bare Rh(111), C atom (bonded to 3 C and Ru; C-C 1.43 to 1.49 Å, C-Ru 2.21 Å) of intact adsorbed Ru(EtCp)2, coverage 1.01 per nm² by PBEsol ΔSCF on r2SCAN+rVV10 geometries (remark: its lab check passed, but had no case like this; partly dissociated, with a bond stretched by over 18%) => BE(C 1s) relative to the Fermi edge with single-line experimental calibration 284.77 eV
amorphous InGaZnO4 with 6.9 OH groups/nm², C atom (in CH3Ga; bonded to 3 H and Ga) of the adsorbed product of the step O-H* + O-GaMe2* → (O)2GaMe* + CH4 (earlier: GaMe3 binds at O-H and loses Me as CH4), adsorbed at an areal density of 0.86/nm² by HSE06 ΔSCF on r2SCAN+rVV10 geometries (remark: its lab check passed, but had no case like this; one small patch, and a learned potential made the glass; the surface is metastable, as it has a lower form; the product may have lower forms) => BE(C 1s) relative to E_vac of the surface prior to adsorption (single-line experimental calibration) 289.18 eV
β-Si3N4(0001) with 6.0 NH2 and 6.0 NH per nm², C atom (in C2H4O; bonded to 3 H and C) of reacted MeCHO (turned into C2H6NO (with NH2 from the slab, on Si)), coverage 0.67 per nm² by HSE06 ΔSCF on r2SCAN+rVV10 geometries (remark: its lab check passed, but had no case like this; other products may be lower) => BE(C 1s) relative to E_vac of the surface prior to adsorption (single-line experimental calibration) 289.09 eV
clean (001)-oriented C54 TiSi2 surface, C atom (bonded to 3 H and O) of intact adsorbed MeOH, adsorbed at an areal density of 0.64/nm² by r2SCAN ΔSCF on r2SCAN+rVV10 geometries (remark: its lab check passed, but had no case like this; the thin slab distorts; the surface is metastable, as it has a lower form) => BE(C 1s) relative to the Fermi edge with single-line experimental calibration 287.43 eV
OH-terminated α-cristobalite SiO2(101) bearing 4.9 single Si–OH groups per square nanometer, C atom (in C6H19AlN3; bonded to 3 H and N; C-N 1.48 Å; one of 2 alike) of reacted Al(NMe2)3 (turned into C6H19AlN3 (with H from the slab, on O)), adsorbed at an areal density of 0.61/nm² by HSE06 ΔSCF on r2SCAN+rVV10 geometries (remark: its lab check passed, but had no case like this; other products may be lower) => BE(C 1s) relative to E_vac of the surface prior to adsorption (single-line experimental calibration) 291.88 eV
Ru(0001)-(2×2) with 0.25 ML of O in hcp sites, C atom (bonded to H, 2 C and Ru; C-C 1.42 to 1.51 Å, C-Ru 2.21 Å; one of 3 alike) of intact adsorbed (benzene)(1,3-cyclohexadiene)ruthenium, adsorbed at an areal density of 0.99/nm² by RPBE ΔSCF on r2SCAN+rVV10 geometries (remark: its lab check passed, but had no case like this; the hole is probably overscreened in this small cell) => BE(C 1s) relative to the Fermi edge with single-line experimental calibration 284.04 eV
HfO2(-111) (monoclinic, hydroxylated, 2.3 terminal OH nm⁻² + 2.3 bridging OH nm⁻²), C atom (in C13H17Hf; bonded to 3 H and C; one of 2 alike) of the adsorbed product of the step O-H* + Hf(MeCp)2Me(OMe) → O-Hf(MeCp)2Me* + MeOH, adsorbed at an areal density of 0.76/nm² by PBEsol ΔSCF on r2SCAN+rVV10 geometries (remark: its lab check passed, but had no case like this; the product may have lower forms) => BE(C 1s) relative to E_vac of the surface prior to adsorption (single-line experimental calibration) 289.71 eV
amorphous Al2O3 with 7.2 OH per nm², C atom (bonded to 3 H and Si) of intact adsorbed SiMeCl3, coverage 0.90 per nm² by r2SCAN ΔSCF on r2SCAN+rVV10 geometries (remark: its lab check passed, but had no case like this; one small patch, and a learned potential made the glass; the surface is metastable, as it has a lower form; at best metastable, as a reacted form is lower; a bond of the surface opens) => BE(C 1s) relative to E_vac of the surface prior to adsorption (single-line experimental calibration) 289.11 eV
bare AlN(10-10) surface, C atom (in C2H6N; bonded to 3 H and N; one of 2 alike) of reacted SiMe2(NMe2)2 (split into C4H12NSi (on Al and N) and C2H6N (on Al)), adsorbed at an areal density of 1.08/nm² by PBEsol ΔSCF on r2SCAN+rVV10 geometries (remark: its lab check passed, but had no case like this; other products may be lower) => BE(C 1s) relative to E_vac of the surface prior to adsorption (single-line experimental calibration) 290.14 eV
Si(100)-(2×1), with one Cl on each dimer atom, C atom (in C4H12HfO4; bonded to 3 H and O; one of 4 alike) of reacted Hf(OMe)4 (turned into C4H12Cl2HfO4 (with Cl2 from the slab, on Si)), coverage 0.85 per nm² by r2SCAN ΔSCF on r2SCAN+rVV10 geometries (remark: its lab check passed, but had no case like this; other products may be lower) => BE(C 1s) relative to E_vac of the surface prior to adsorption (single-line experimental calibration) 291.74 eV
Ir(111) (clean surface), C atom (in C10H8Ru; bonded to H, 2 C and Ru; C-C 1.42 to 1.43 Å, C-Ru 2.18 Å; one of 4 alike) of reacted RuCp2 (split into C10H8Ru (on Ir) and 2 × H (on Ir)), adsorbed at an areal density of 0.98/nm² by PBEsol ΔSCF on r2SCAN+rVV10 geometries (remark: its lab check passed, but had no case like this; other products may be lower; a charge-transfer final state, so the main line may lie higher) => BE(C 1s) relative to the Fermi edge with single-line experimental calibration 285.19 eV
Mo(110) (clean surface), C atom (in C4H10Ga; bonded to 2 H, C and Ga, and to Mo of the surface) of reacted GaEt3 (split into C4H10Ga (on Mo) and C2H5 (on Mo)), adsorbed at an areal density of 0.89/nm² by r2SCAN ΔSCF on r2SCAN+rVV10 geometries (remark: its lab check passed, but had no case like this; other products may be lower) => BE(C 1s) relative to the Fermi edge with single-line experimental calibration 283.70 eV
gaseous (bis(trimethylsilyl)amido)diethylindium (InEt2(hmds)), C atom (bonded to 3 H and Si; C-Si 1.88 Å; one of 4 alike), gas phase, single molecule by PBEsol ΔSCF on r2SCAN+rVV10 geometries (remark: its lab check passed, but lacked some of these elements) => C 1s XPS binding energy on the vacuum scale with single-line experimental calibration 289.31 eV, carbon 1s core-electron binding energy shift (ΔCEBE) from C bonded to 4 H in gaseous CH4 -1.53 eV
hydroxylated m-ZrO2(-111) at a bridging OH coverage of 4.5 nm⁻², C atom (in C6H13S; bonded to 2 H, C and S) of reacted HexSH (split into C6H13S (on Zr) and H (on O)), adsorbed at an areal density of 0.75/nm² by HSE06 ΔSCF on r2SCAN+rVV10 geometries (remark: its lab check passed, but had no case like this; other products may be lower) => BE(C 1s) relative to E_vac of the surface prior to adsorption (single-line experimental calibration) 289.41 eV
Co(0001) (clean surface), C atom (bonded to 2 H, O and C) of intact adsorbed EtOH, adsorbed at an areal density of 1.19/nm² by PBEsol ΔSCF on r2SCAN+rVV10 geometries => BE(C 1s) relative to the Fermi edge with single-line experimental calibration 286.42 eV
bare TiN(100), C atom (bonded to H and 2 C, and to Ti of the surface) of intact adsorbed (benzene)(1,3-cyclohexadiene)ruthenium, coverage 0.86 per nm² by PBEsol ΔSCF on r2SCAN+rVV10 geometries (remark: its lab check passed, but had no case like this; partly dissociated, with a bond stretched by over 18%) => BE(C 1s) relative to the Fermi edge with single-line experimental calibration 284.53 eV